Ba₂ZnF₆ (barium zinc fluoride) in I4/mmm, no. 139, O dopant on a F site, direct coordinates 0 0.5 0, Wyckoff symbol 4c by r²SCAN with HSE06 band edges -> number of unpaired electrons in the +1 charge state 0.00, number of unpaired electrons in the 0 charge state 1, number of unpaired electrons in the -1 charge state 0.00